Calculated properties

Crystal  Space group  System  Functional  Remark  Result
Si  -  defect pair of an As substitutional and a Sb substitutional, net spin 1 μB at charge +1 and 0 μB at charge 0  r2SCAN  it has rearranged away from the named sites; the pair isn't bound at some charges; one vibration describes it poorly; from an extrapolated curve; such barriers missed their lab check, and real ones can be far lower  height of the crossing point above the initial-state minimum in the configuration coordinate diagram, electron capture at q = +1 0.02 eV
β-Ga2O3  C2/m  Ti on Ga's site next to interstitial H, on the Ga site with 6 O neighbours at a mean 2.00 Å, net spin 0 μB at charge +2 and 1 μB at charge +1, in a metastable form at charge +1  DD-r2SCAN  the pair isn't bound at some charges; the host also self-traps holes; such barriers missed their lab check, and real ones can be far lower  classical hole capture barrier at charge +1 from the configuration coordinate diagram 1.64 eV; nonradiative hole capture barrier in the Marcus approximation, charge state +1 before capture 1.38 eV
hexagonal La$_{2}$O$_{3}$  P$\bar{3}$m1, No. 164  C replacing O, net spin 1 μB at charge +5 and 0 μB at charge +4, in a metastable form at charge +5  DD-r2SCAN  it has rearranged away from the named sites; one charge is never the lowest (negative U); an unsure charge correction; from an extrapolated curve; such barriers missed their lab check, and real ones can be far lower  height of the crossing point above the initial-state minimum in the configuration coordinate diagram, electron capture at q = +5 1.57 eV